DFT results

| Compound | Space group | Case | Functional | Calculated band gap E$_g$ [eV] |
|---|---|---|---|---|
| trigonal CoIr$_2$Ru$_3$ | P$\bar{3}$m1 | - | DFT-LDA | 0.00 |
| cubic ZnAu$_2$Sc | Fm$\bar{3}$m | (1 1 0) surface, 9.2-Å-thick slab | HISS | 0.00 |
| trigonal MoNbCr$_2$N$_4$ | P3m1 | (11$\bar{2}$0) surface, 4.2-Å-thick slab | DFT (PBEsol) | 0.00 |
| orthorhombic silver thioarsenate (Ag$_3$AsS$_4$) | Pmn2$_1$ | - | DFT-LDA | 0.32 |
| cubic CuAg$_2$Mg | Fm$\bar{3}$m | (1 1 0) surface, 11.1-Å-thick slab | SOGGA | 0.00 |
| AgCaGe$_2$ | - | slab cut parallel to the (010) plane, roughly 8 angstroms thick, using the ordered phase's crystallographic axes, outermost silver atoms replaced by gold | HSE06 hybrid DFT | 0.00 |
| Al2Cu | - | (010) film, about 8 Å thick ({110} on the underlying cubic axes), with Ru for the outermost Cu | r2SCAN meta-GGA | 0.00 |
| tetragonal Al$_8$Si | I4/mmm | (1 0 1) surface, 3.6-Å-thick slab | HSE06 hybrid DFT | 0.00 |